Computed values

* BHF2* dissociation to BHF* + F* at the (111) surface of platinum: harmonic transition-state theory on optB88-vdW//rev-vdW-DF2 (remark: the same calculation in rev-vdW-DF2 missed its lab check on barriers; only an estimate, as no saddle converged; further bonds break past the saddle) log₁₀ of the forward rate constant k_f (s⁻¹) at 200 °C -1.0, log₁₀ of the forward rate constant k_f (s⁻¹) at 300 °C 1.3, log₁₀ of the forward rate constant k_f (s⁻¹) at 400 °C 3.0, log10 γ at 300 °C, γ = reaction probability per gas-surface collision -12.1
* ZrB2 (#191), interstitial zinc diffusion: DFT-r2SCAN μ(Zn) in the lowest-energy state 0 μ_B, ΔV_rel (ground state) 22.6 Å^3, minimum Zn-B distance in the ground state 2.02 Å
* wurtzite GaN (#186), fluorine interstitial complexed with zinc incorporated on the gallium sublattice, charge -1, spin 1/2, about Cs symmetry, nucleus: Zn with 3 N at 1.95 to 2.02 Å and 1 F at 1.96 Å, part of the defect, 2.91 Å from the atom with the most spin: PBEsol on HSE06 geometries ⁶⁷Zn quadrupolar coupling constant C_Q 49.5 MHz, atomic spin population (Voronoi partitioning) 0.005 electrons
* α-Al2O3 (R-3c), Cd on Al's site, charge 0, spin 1/2, about C1 symmetry, nucleus: O with 3 Al at 1.87 to 2.01 Å and 1 Cd at 2.18 Å, with the most spin: PBEsol on HSE06 geometries isotropic hyperfine interaction with the oxygen-17 nucleus -23.5 MHz, electron–nuclear dipolar coupling constant T for ¹⁷O (A∥ = A_iso + 2T) -35.5 MHz, ¹⁷O quadrupole coupling constant -3.19 MHz, atomic spin population (Voronoi partitioning) 0.220 electrons
* Pmc2₁ MgZnO2 with an Ga-for-Zn substitution level of 3.12% (6.6×10²⁰ cm⁻³), neutral dopants arranged periodically in an ordered alloy, fixed undoped r2SCAN cell, without spin-orbit interaction: TASK on r2SCAN geometries (remark: not checked against measurements) E_F relative to the CB edge (undoped host, rigid bands, equal number of added electrons) 0.687 eV, rigid-band density of states at the Fermi level of the undoped host at the same electron concentration 1.6e+21 per eV per cm³
* amorphous In-Ga-Zn oxide (In:Ga:Zn = 10:1:1), O atom (bonded to 4 In at 2.14 to 2.31 Å), defect-free, quenched sample 5: HSE06 on r2SCAN geometries (remark: such values missed their lab check; a learned potential made the glass) nuclear quadrupole coupling constant C_Q of ¹⁷O 2.82 MHz
* amorphous InZnO_x (In/Zn = 5/1), In atom (bonded to 6 O; 3.24 Å from the defect) at interstitial H (charge -1; as H on metal; nearest metals In at 1.9 Å, In at 1.9 Å, In at 3.2 Å, In at 3.2 Å and In at 3.5 Å): HSE06 on r2SCAN geometries (remark: such values missed their lab check, which had only other elements; a learned potential made the glass; usually not the lowest form at this charge; includes a lasting rearrangement of the glass) QCC C_Q for In-115 174 MHz
* nitrogen in-diffusion at Ir(100), 1.7 N atoms/nm², from the lowest-energy site within 2.15 Å below the surface to the lowest-energy site at a depth of 2.15–4.3 Å: BEEF-vdW on rescaled rev-vdW-DF2 geometries (remark: not checked against measurements; the real surface reconstructs, unlike this one; the saddle leads to a state with a displaced host atom; not the effective barrier, as the route passes a lower minimum that would trap the atom) energy of the saddle point relative to the starting site, without zero-point energy 2.36 eV
* B3-type GaN with Dy at 4.17% cation-site occupancy, zero stress, one Ga46Dy2N48 special quasirandom structure (SQS): DFT (LDA) (remark: not checked against measurements) total energy difference with respect to the wurtzite phase 16.5 meV per formula unit
* rhombohedral BaTiO3 (#160), cobalt interstitial: DFT-HSE06 (remark: a lower state may be missing; less sure for a partly filled d or f shell; an unsure finite-size correction; the carriers may be the host's own; a charge may not be stable; the host's gap is unsure; this method missed its lab check) (5+/3+) charge transition level above the VBM 0.39 eV, (5+/3+) charge transition level below the CBM 3.77 eV
* cleavage of the Sn–O bond by aqueous HF2⁻ in the Sn(OH)3-OSn(OH)3 cluster model of SnO2, 3 added explicit waters, c(etchant) = 1 mol/L, via initial addition of the new group to the metal: B3LYP-D4/C-PCM (remark: this method missed its lab check; the metal has fewer neighbors than in many solids, so may react far more easily than its film; the metal may hold too few waters; ωB97M-V's barriers on metals are below measured ones; forms with a further bridge, which can be much lower, were left out) ΔG at 25 °C from the lower to the upper of the two points defining the ωB97M-V barrier 55.1 kJ/mol
* amorphous Ga-Zn oxide (Ga:Zn = 1:2), Zn atom (bonded to 4 O at 1.89 to 2.03 Å), defect-free, quenched sample 6: DFT-r2SCAN (remark: such values missed their lab check; a learned potential made the glass) ⁶⁷Zn NQCC (C_Q) 18.7 MHz, electric field gradient asymmetry parameter 0.65
* excess Ir atom in non-crystalline Hf2Si2O5N2, charge 0 e, most stable site in each amorphous cell, cell-averaged: DFT-r2SCAN (remark: not checked against measurements; a learned potential made the glass) dissolution energy relative to bulk Ir 2.76 eV, solution energy referenced to the isolated Ir atom -4.34 eV
* monoclinic ZrO2 (#14), hydrogen interstitial complexed with niobium incorporated on the zirconium sublattice, charge -1, spin 1/2, about C1 symmetry, nucleus: O with 2 Zr at 2.02 to 2.10 Å, 1 Nb at 2.10 Å and 1 H at 2.13 Å, 2.1 Å from the atom with the most spin: PBEsol on HSE06 geometries isotropic hyperfine interaction with the oxygen-17 nucleus 2.80 MHz, electron–nuclear dipolar coupling constant T for ¹⁷O (A∥ = A_iso + 2T) -3.10 MHz, ¹⁷O quadrupole coupling constant -1.87 MHz, atomic spin population (Voronoi partitioning) 0.033 electrons
* amorphous InZnO_x (In/Zn = 1/5), O atom (neighbours Zn at 1.93 Å (which has 4 O), Zn at 1.96 Å (4 O), Zn at 1.99 Å (4 O), Zn at 2.28 Å (4 O)), non-defective cell, melt-quench realization 4, spectrum broadened by 1 eV, photon energies calibrated using the experimental ZnO peak: r2SCAN with half a core hole (remark: not checked against measurements; a learned potential made the glass) O K-edge absorption cross section at the 1st of 3 peaks 1.26 Mb, O K-edge absorption cross section at the 2nd of 3 peaks 0.70 Mb, oxygen K-edge X-ray absorption cross section at peak 3 of 3 0.64 Mb
* bilayer of HfSSe (S-Hf-Se from the bottom) on HfSSe (Se-Hf-S from the bottom) sliding from AcB CbA to AcB AcB stacking, bottom-up stacking notation, uppercase anions: DFT (LDA) (remark: not checked against measurements) fixed lattice constant (a = a_monolayer) 3.618 Å, sliding barrier (out of AcB AcB stacking) 35.55 meV per unit cell, sliding barrier per area (out of AcB AcB stacking) 3.135 meV/Å², sliding barrier (out of AcB CbA stacking) 0.87 meV per unit cell, peak interlayer shear stress (out of AcB AcB stacking) 532 MPa
* bare Cu(111), gain peak (mostly the C-O stretch of CO bonded to three Cu) in the infrared difference spectrum (after less before, reacting groups only, field normal to the surface, 20 cm-1 line width) of the step Mo(CO)6 → Mo(CO)5* + CO*, 0.9 nm² cell: r2SCAN+rVV10 (remark: such values missed their lab check in r2SCAN+rVV10; the product may have lower forms) harm. freq. 1886 cm-1
* interstitially dissolved F in the subsurface region of Ti5Si3(0001) terminated by Si and Ti, 2.1 fluorine atoms per nm², in the most stable of the sites lying up to 2.15 Å under the surface: RPBE on rescaled rev-vdW-DF2 geometries (remark: the same calculation in rev-vdW-DF2 missed its lab check on pure metals; not fully relaxed) F absorption energy relative to gas-phase HF − ½ H2 (negative = exothermic) -0.55 eV
* IrSi (#62), gold diffusion by exchange with a vacancy, substitutional on the Si site, paired with a Si vacancy, b < a < c setting: DFT-r2SCAN q_Bader(Au) at the transition state -0.48 e, magnetic moment of Au at the transition state 0 μ_B, relaxation volume ΔV_rel at the transition state 5.7 Å^3, nearest gold-silicon distance at the transition state 2.33 Å, nearest gold-iridium distance at the transition state 2.60 Å
* the gas-phase protolysis MgCp2 + HCOOH → Mg(HCOO)Cp + CpH: ωB97X-D3(BJ) activation entropy at 298 K and 1 bar relative to the separated reactants on the singlet surface -158.4 J/(mol K), ΔE_ZPE (singlet TS minus separated reactants) -10.6 kJ/mol
* metal-insulator-metal stack (amorphous HfO2, TiN(001) electrodes), O atom (bonded to 3 Hf at 1.99 to 2.19 Å; 2.2 Å from the defect's centre; 3.6 Å into the amorphous HfO2 from the electrode's outer plane) at interstitial F (1.7 Å into the amorphous HfO2 from the electrode's outer plane) in a stack: LAK ΔSCF on r2SCAN geometries (remark: atoms' shifts narrowly missed their lab check; one small model of the interface; the stack has a lower, rebuilt form; includes a wider rearrangement of the stack; atoms move off their sites; the oxide's binding energies are probably too high) Fermi-level-referenced O 1s binding energy (calibrated with one measured line) 531.00 eV
* borosilicate glass (BSG) with 4 B atoms per 15 Si atoms (Si30B8O72 cell), reaction B-O + H2 → B-H + H-O of one molecule with one B-O bond, one site chosen for a low-lying TS, bond length 1.37 Å, attacked B neighbors: 3 O, leaving O neighbors: 1 B + 1 Si, B–O–Si angle: 125°: transition-state theory on r2SCAN+rVV10 (remark: not checked against measurements; the glass is a bond-switching model; may be several orders of magnitude too high; the attacked bond doesn't fully break; no tunnelling or back reaction) log₁₀ of the elementary-step rate constant in s⁻¹ once the molecule has reached the bond, at 25 °C -22.3, log10(r/s⁻¹) for the per-bond rate r at 25 °C and an equilibrium gas pressure of 1 bar -25.8
* bulk solid MnCl2 (R-3m), etch reaction MnCl2(s) + en(g) → MnCl2(en)(g) (en = ethylenediamine): ωB97M-V//r2SCAN+rVV10 (remark: only r2SCAN+rVV10 has a lab check's verdict) ΔE_overall per atom removed 0.48 eV
* reaction step RuF5* + Al(N(CH3)2)3* → RuF4* + Al(N(CH3)2)3F* on RuAl(110) with both Al and Ru in the terminating layer: harmonic transition-state theory on r2SCAN+rVV10//rev-vdW-DF2 (remark: the same calculation in rev-vdW-DF2 missed its lab check on barriers; the energy of spin polarization is rev-vdW-DF2's; the barrier may be far too high, as the top wasn't joined to the reactant; no saddle, as the path falls straight to the products; the slab's lower magnetic state isn't used; further bonds break past the saddle) log10 of the site-normalized forward rate constant in s⁻¹ at unit coverages, 200 °C 9.1, log10 of the site-normalized forward rate constant in s⁻¹ at unit coverages, 300 °C 9.9, log10 of the site-normalized forward rate constant in s⁻¹ at unit coverages, 400 °C 10.4, base-10 logarithm of the per-site reverse rate constant in s⁻¹ at 300 °C and unit coverages -1.4
* beta-Ga2O3 (#12), vacant oxygen site complexed with beryllium incorporated on the gallium sublattice, Ga site with 4 O neighbours at a mean 1.84 Å and O site with 3 Ga neighbours at a mean 1.91 Å, magnetic moment 1 μ_B at q = 0 and 0 μ_B at q = -1, metastable configuration at q = -1: HISS (remark: one charge is never the lowest (negative U)) total mass-weighted distortion ΔQ (0/-1) 5.85 amu^½ Å, maximum ionic displacement between the 0 and -1 charge states 0.52 Å
* wurtzite AlN (#186), zinc incorporated on the aluminum sublattice complexed with carbon incorporated on the nitrogen sublattice, lowest formation energy configuration for each q: DD-r2SCAN (remark: not checked against measurements) V_rel (q = -1, E_F = VBM) 7.6 Å^3, relaxation volume at charge -1, Fermi level at the bottom of the conduction band 0.5 Å^3, strain derivative of the defect formation energy, dE_f/dε, for biaxial tension in the (001) plane, q = -1, E_F at the VBM -325 meV/%, first derivative of the defect formation energy with respect to tensile strain, [100] uniaxial stress, q = -1, Fermi level pinned at the top of the valence band -116 meV/%
* reaction Ni(EtCp)* + H* → Ni* + EtCpH* on Al-terminated Ni2Al3(10-11), EtCpH: 1-ethylcyclopentadiene: rev-vdW-DF2 (remark: the surface itself rearranges; the saddle is only one stage's, and another may be higher; DFT didn't follow the whole path) transition-state Ni–C bond length for the bond being broken 2.10 Å, TS C···H distance (bond formation) 1.11 Å, magnitude of the imaginary vibrational wavenumber at the saddle point, slab kept rigid 49 cm-1, E_ZPE(TS) − E_ZPE(IS) 0.06 eV
* wurtzite ZnO (#186), vacant oxygen site complexed with copper incorporated on the zinc sublattice, charge 0, spin 1/2, about Cs symmetry, nucleus: Zn with 3 O at 2.00 to 2.01 Å, 2.99 Å from the atom with the most spin: PBEsol on HSE06 geometries (remark: this charge is never the stable one; not a gapped ground state in this method) ⁶⁷Zn quadrupolar coupling constant C_Q 11.0 MHz, atomic spin population (Voronoi partitioning) 0.039 electrons
* interstitial O at the coincidence interface of tetragonal MoSi2(110) with O-terminated α-quartz SiO2(0001), most stable interstitial site, one solute atom per 1.59 nm², matched at 9:7 surface cells, rotated by 19°, SiO2 strained by 4.4% and 4%: DFT-r2SCAN (remark: not checked against measurements; an idealized interface, with no sites tried inside the SiO2; the partner has distorted) E_segr vs interstitial solute in bulk MoSi2 (<0 = bound) -4.90 eV
* BN, nitrogen recoil atom, hexagonal BN structure, atom with 3 B neighbours, 192 atoms at 0 K, lattice from r2SCAN+rVV10, recoil direction [1 -0.27 -0.73 -0.74] (64° from a bond), passing 0.7 Å from the B atom 4.0 Å along the path: r2SCAN molecular dynamics (remark: not checked against measurements; from the kinematics of one head-on collision with a free atom) minimum xenon ion kinetic energy to reach the recoil threshold for any stable defect 81.5 eV, E_min of electrons to transfer E_d (any surviving defect) 157 keV
* Ni3Al (#221), L1₂ structure, shear on (111) along [11-2], all other stresses relaxed: DFT-PBEsol net magnetisation per cell of 4 atoms at 0% shear deformation 0.72 μ_B, net magnetisation per cell of 4 atoms at 1.4% shear deformation 0.72 μ_B, net magnetisation per cell of 4 atoms at 3.5% shear deformation 0.70 μ_B, net magnetisation per cell of 4 atoms at 7% shear deformation 0.63 μ_B, net magnetisation per cell of 4 atoms at 10.5% shear deformation 0.48 μ_B
* non-crystalline CaMgSi2O6, reaction Ca-O + HF → Ca-F + H-O of one molecule with one Ca-O bond, at one 2.29 Å bond picked for a low transition state, with the attacked Ca bonded to 7 O, and the leaving O to 1 Si, 1 Mg and 1 Ca at angles of 93° and 143° to the bond: r2SCAN on r2SCAN+rVV10 geometries (remark: the same calculation in r2SCAN+rVV10 missed its lab check on reaction energies; a learned potential made the glass; other bonds change too; the search is unsure in glasses with a metal; the molecule falls apart with no barrier; includes a lasting rearrangement of the glass) E(product) − E(empty glass) − E(free molecule) -1.53 eV